LAK on r2SCAN geometries gives a Zn atom (bonded to 4 O; 3.97 Å from the defect) at an O vacancy holding one H (charge +1; as H on metal; the missing O was bonded to 4 Zn; nearest metals Zn at 1.9 Å, Zn at 1.9 Å, Zn at 2.1 Å, Zn at 2.6 Å and Zn at 3.2 Å) in amorphous In-Zn-O with In:Zn = 1:5 (remark: such values missed their lab check; a learned potential made the glass) a ⁶⁷Zn NQCC (C_Q) of 20.9 MHz.
PBEsol on HSE06 geometries predicts that a Pd atom occupying an Al lattice site in sapphire (aluminium oxide) (charge 0, spin 1/2, about C1 symmetry, nucleus: O with 3 Al at 1.87 to 2.02 Å and 1 Pd at 2.01 Å, 2.01 Å from the atom with the most spin, mean of 3 alike) has an isotropic ¹⁷O hyperfine constant A_iso of -16.6 MHz, a ¹⁷O dipolar hyperfine coupling T (A∥ = a_iso + 2T) of -4.83 MHz, a quadrupolar coupling constant χ of oxygen-17 of -4.27 MHz and a Voronoi spin population of the atom of 0.025 electrons.
HSEsol predicts that a Mg atom occupying a Si lattice site adjacent to F at an interstitial site in 4H-carborundum (P63mc) (in its lowest form at each charge) (remark: not checked against measurements) has a relaxation volume in charge state -1 with the Fermi level at the valence band maximum of 15.6 Å3, a ΔV_rel (q = -1, EF = EC) of 15.2 Å3, a biaxial strain coefficient of the formation energy ((001) plane, tensile strain positive) in charge state -1, Fermi energy at the valence-band maximum of -289 meV/%, a dE_f/dε for uniaxial stress ∥ [100] (ε > 0 in tension, q = -1, EF = E_VBM, min. over orientations) of -115 meV/% and a max ∂E_form/∂ε for [100] uniaxial stress, tension positive, maximum taken over orientations, charge state q = -1, εF = VBM of -113 meV/%.
harmonic transition-state theory on rev-vdW-DF2 gives the reaction NiCp(NO)* → Ni(NO)* + (Cp)* on Al-terminated Ni2Al3(10-11) (remark: this method missed its lab check on barriers; it probably has a faster way to split; no saddle, and the path may rise further) a log10 of the forward rate constant in s⁻¹ at 200 °C of 10.2, a log10 of the forward rate constant in s⁻¹ at 300 °C of 10.7, a log10 of the forward rate constant in s⁻¹ at 400 °C of 11.1 and a log10 of the probability of reaction per surface impingement from the gas at 300 °C of 0.0.
r2SCAN on HSE06 geometries predicts that a Cl atom occupying an O lattice site adjacent to a Zn atom occupying a Ga lattice site in beta-gallia (charge +1, spin 1/2, on the Ga site with 4 O at a mean 1.84 Å and the O site with 3 Ga at a mean 1.91 Å, about C1 symmetry, nucleus: Ga with 4 O at 1.82 to 1.88 Å, 3.12 Å from the atom with the most spin) has a ⁶⁹Ga nuclear quadrupole coupling eQV_zz/h of 21.0 MHz and a Voronoi spin population of the atom of -0.004 electrons.
r2SCAN with half a core hole gives an O atom (neighbours Ga at 1.85 Å (which has 4 O), Ga at 1.90 Å (5 O), In at 2.10 Å (6 O); 2.37 Å from the defect) at an O vacancy (charge +2; the missing O was bonded to 1 In and 2 Ga; nearest metals In at 2.3 Å, Ga at 2.5 Å, Ga at 2.9 Å, Ga at 3.1 Å and Ga at 3.3 Å) in amorphous In-Ga oxide (In:Ga = 1:5) (1 eV broadening, energy scale calibrated to ZnO's measured peak) (remark: such values missed their lab check; a learned potential made the glass; includes a lasting rearrangement of the glass) an energy position of peak 5 of 5 in the O K-edge X-ray absorption near-edge structure of 542.9 eV.
HISS gives near-interfacial V_O in an amorphous Al2O3/SiO2 bilayer, both layers amorphous (0.5 Å into the amorphous SiO2 from interface 1) (remark: one site in one model; shallow levels aren't counted; the defect moves or rebonds away from this site; includes a wider rearrangement of the stack) a lowest-formation-energy charge state with the Fermi level at the valence band edge of amorphous Al2O3 of 2 e and a defect charge state with the Fermi level at the conduction band edge of amorphous Al2O3 of -2 e.
rev-vdW-DF2 with HSE06 band edges gives a Pb atom occupying a Cd lattice site in wurtzite cadmium(II) sulfide (P63mc) (with the pure elements as reservoirs) (remark: not checked against measurements) a formation energy with the Fermi level at midgap of 0.99 eV and a lowest-formation-energy charge state at midgap of 0.00 e.